## Cd5SeTe4 (space group R3m)
GGA-PBEsol results
Debye temperature (elastic): 163.7 K

## LiGaSe2 (lithium gallium diselenide) (space group I-42d)
HISS+SOC results
Debye temperature (elastic): 260.1 K

## HgCu2GeSe2Te2 (space group Fmm2)
GGA-PBEsol results
Debye temperature (elastic): 205.2 K

## SnLiNaO3 (space group C2)
SevenNet-0 (machine-learned potential) results
Debye temperature (elastic): 351.9 K

## NaKSe (space group F-43m)
LDA results
Debye temperature (elastic): 197.6 K

## ScGa2AlN4 (space group Pmm2)
N12 results
Debye temperature (elastic): 607.5 K

## Al3RhIr2 (space group Cmmm)
GGA-PBEsol results
Debye temperature (elastic): 434.4 K

## TlPdPt (space group C2/m)
GGA-PBEsol results
Debye temperature (elastic): 209.2 K

## quaternary Heusler AlNiCoMn
GGA-PBEsol results
Debye temperature (elastic): 522.3 K

## Cu3Sr (space group R-3m)
GGA-PBEsol results
Debye temperature (elastic): 266.0 K

## ZrHfB4 (space group Pmmm)
r²SCAN results
Debye temperature (elastic): 811.2 K

## Li2RbAsBr6 (space group R-3)
GGA-PBEsol results
Debye temperature (elastic): 152.1 K

## NiTiZr2 (space group P4/mmm)
GGA-PBEsol results
Debye temperature (elastic): 323.0 K

## BiMg4AsN6 (space group Cm)
GGA-PBEsol results
Debye temperature (elastic): 486.6 K

## K2ScSbS4 (space group P2/m)
SevenNet-0+D3(BJ) (machine-learned potential) results
Debye temperature (elastic): 289.2 K

## CuAuLa2 (space group P4/mmm)
HSE results
Debye temperature (elastic): 187.6 K

## Ga3P2As (space group Pmn21)
PET-OMAD-S (machine-learned potential) results
Debye temperature (elastic): 366.4 K

## PbSi2Ge3 (space group Imm2)
GGA-PBEsol results
Debye temperature (elastic): 303.9 K

## AlBa2O3Br (space group P4/nmm)
GGA-PBEsol results
Debye temperature (elastic): 277.1 K

## CdCsP (space group P6_3/mmc)
GAM results
Debye temperature (elastic): 193.3 K

## HfZnN2 (space group I-42d)
PET-OMat-S (machine-learned potential) results
Debye temperature (elastic): 332.7 K

## Y2SiS (space group R-3m)
r²SCAN results
Debye temperature (elastic): 382.5 K

## Al2GaP2N (space group Imm2)
PET-OMat-S (machine-learned potential) results
Debye temperature (elastic): 540.5 K

## Co2NbZr2 (space group Immm)
GGA-PBEsol results
Debye temperature (elastic): 313.0 K